gaseous SnCl(OEt), name: chloro(ethoxo)tin; B2GP-PLYP-D3(BJ)//ωB97X-D3(BJ) (remark: not checked against measurements; an electronic state is unsure); vertical ionization energy: 10.15 eV
a-SiO2 with OH coverage of 4.1 nm⁻², C atom (in C11H24HfN3; bonded to H, 2 C and Hf; one of 5 alike) of reacted HfCp(NMe2)3 (turned into C11H24HfN3 (with H from the slab, on O)), adsorbate coverage of 0.69 per nm²; r2SCAN+rVV10 (remark: one small patch, and a learned potential made the glass; the surface is metastable, as it has a lower form; other products may be lower); bond length C-H: 1.08 Å; bond length C-C: 1.41 Å; bond length C-Hf: 2.50 Å; height above the adsorbate-free surface's top heavy atom: 3.1 Å
Pt (Fm-3m), unsupported 0.68-nm-thick nanosheet with (111) faces, made, at 300 K, for charge transport in the [1-21] direction in a slab of 3 atomic planes; RPBE on rescaled PBEsol geometries (remark: not checked against measurements); ballistic conductance per width: 15.2 G₀/nm; ballistic conductance per cross-sectional area: 1.70 ×10¹⁵ S/m²; ratio to the bulk's ballistic conductance per area: 0.833; ratio to the bulk's conductivity (at the same constant relaxation time): 0.701
charge-compensated Al-doped tetragonal Hf0.5Zr0.5O2 (P42/nmc) with Al on 6.25% of cation sites and vacancies on 1.56% of O sites, in-plane lattice fixed to the polar phase's (001) plane at -2% biaxial strain, most stable orientation of this phase, one Hf15Zr15Al2O63 special quasirandom structure; HSE06 on r2SCAN+rVV10 geometries (remark: not checked against measurements); highest filled level relative to the polar Pca21 film's (aligned at the anions): -0.18 eV; lowest empty level relative to the polar Pca21 film's (aligned at the anions): 0.30 eV
gas-phase reaction GeCl2(PMe3) → GeCl2 + PMe3; ωB97M(2)//PBE0-D3(BJ) (remark: not checked against measurements); bond dissociation enthalpy at 298 K: 104.7 kJ/mol
clean (100) facet of the cubic polymorph of TaN (distorted structure), surface Ta atom (bonded to H and 5 N; 0.5 Å below the adsorbate-free surface's top heavy atom) beside reacted H2S (split into SH (on Ta) and H (on Ta)), adsorbate coverage of 0.65 per nm²; PBEsol ΔSCF on r2SCAN+rVV10 geometries (remark: its lab check passed, but had no case like this; the thin slab distorts; the surface is metastable, as it has a lower form; the slab is probably too thin, so it may be 0.4 eV off; other products may be lower); core-level Ta 4f7/2 binding-energy shift (relative to the substrate's own line): -0.29 eV
Ti atom at the [1-210]-axis symmetric tilt grain boundary on the (10-13) plane of hcp Ru, areal solute density 1/0.67 nm⁻²; RPBE (remark: only its sign in r2SCAN was checked against measurements); Rice-Wang change in the work of separation per solute atom (negative if embrittling) (solute at its most stable site on either fracture surface): -0.09 eV
amorphous InGaZnO4 with a low mass density of 5.24 g cm⁻³, O atom (bonded to 1 In and 2 Ga at 1.86 to 2.11 Å), pristine structure from quench run 1; LAK on r2SCAN geometries (remark: such values missed their lab check; a learned potential made the glass); quadrupole coupling C_Q of ¹⁷O: 4.90 MHz
wurtzite-type AlN with calcium substituted on 16.7% and zirconium on 16.7% of the cation sites, (0001)-oriented film at -2% biaxial strain, single Al32Ca8Zr8N48 special quasirandom structure; r2SCAN+rVV10; mean Bader charge of Al: 2.49 e; mean Bader charge of Ca: 1.42 e; mean Bader charge of Zr: 2.25 e; mean Bader charge of N: -2.27 e
a-InGaZnO (In:Ga:Zn = 1:3:2), Zn atom (neighbours O at 1.91, 1.99, 2.04 and 2.15 Å; H at 1.71 Å; nearest metal Ga at 2.98 Å; 1.71 Å from the defect) at interstitial H (charge 0; as H on metal; nearest metals Zn at 1.7 Å, Zn at 1.9 Å, Zn at 2.7 Å, In at 2.8 Å and Zn at 2.8 Å); HSE06 on r2SCAN geometries (remark: a learned potential made the glass; this form is never the stable one in HSE06); net s spin on the atom (in its PAW sphere): 0.000 electrons; net p spin on the atom (in its PAW sphere): 0.006 electrons; net d spin on the atom (in its PAW sphere): 0.067 electrons
bare W(110), phenol adsorbed, 1.13 nm² cell; transition-state theory on optB88-vdW//r2SCAN+rVV10 (remark: not checked against measurements); Arrhenius activation energy of molecular desorption (250 °C): 2.43 eV; log10 of the rate constant of molecular desorption in s⁻¹ (150 °C): -10.0; log10 of the rate constant of molecular desorption in s⁻¹ (250 °C): -4.4; log10 of the rate constant of molecular desorption in s⁻¹ (350 °C): -0.7; log10 of the rate constant of molecular desorption in s⁻¹ (450 °C): 2.0
non-crystalline Ga-Zn oxide of metal composition Ga:Zn = 2:1, O atom (bonded to 1 Ga and 2 Zn; 3.65 Å from the defect) at an O vacancy holding one H (charge -1; as H on metal; the missing O was bonded to 2 Ga and 1 Zn; nearest metals Ga at 1.3 Å, Ga at 2.0 Å, Zn at 2.1 Å, Ga at 3.1 Å and Ga at 3.3 Å); r²SCAN (remark: not checked against measurements; a learned potential made the glass; metals trap two of the electrons, and in HSE06 such forms are almost never as stable as charge +1; without the cell's charged background, about 0.2 eV higher per unit of positive charge; with the core hole its sign may differ); initial-state O 1s binding-energy shift (relative to its element's mean in the defect-free film): -0.23 eV; initial-state O 1s binding-energy shift (relative to the same atom without the defect): 0.21 eV
Pt in place of one Rh atom 1.8 Å below the Rh(100) surface; BEEF-vdW on rescaled rev-vdW-DF2 geometries (remark: the same calculation in rev-vdW-DF2 missed its lab check on pure metals); substitution energy (Pt taken from solid Pt, Rh returned to solid Rh): 0.02 eV; segregation energy (from the like site 3.7 Å deep, negative if this site is favored): 0.06 eV
the gas-phase dissociative electron attachment e⁻ + POF → PF + O⁻; CCSD(T)//ωB97X-D3(BJ) (remark: not checked against measurements); thermochemical threshold energy at 0 K: 5.62 eV
gas-phase protonolysis TS for Rh(CH2CHCH2)3 + H2O2 → Rh(CH2CHCH2)2(OOH) + CH3CHCH2, singlet PES; ωB97X-D3(BJ); Rh-C distance (breaking bond): 2.27 Å; Rh-C Mayer bond order (breaking bond): 0.73; H-O distance (breaking bond): 1.24 Å; H-O Mayer bond order (breaking bond): 0.40; Rh-O distance (forming bond): 2.14 Å; Rh-O Mayer bond order (forming bond): 0.41
Ge(110) surface with all other surface sites capped by H, reaction PH2C(CH3)3(g) → PHC(CH3)3* + H* (dissociative adsorption) at two bonded surface atoms (bare Ge and bare Ge), lateral cell area of 1.36 nm²; r2SCAN+rVV10; zero-point correction to the activation barrier (from the adsorbed state): -0.12 eV; zero-point correction to the transition-state energy (relative to the separated reactants): -0.08 eV; zero-point correction to the adsorption energy before reaction: 0.04 eV; zero-point correction to the reaction energy (from the separated reactants to the product): -0.01 eV